DFT results

Crystal & Case & Functional & IP [eV] \\
\hline
Se2Sn & freestanding sheet & rev-vdW-DF2 & 6.16 \\
ClGePSn & freestanding sheet & DFT-PBEsol & 5.52 \\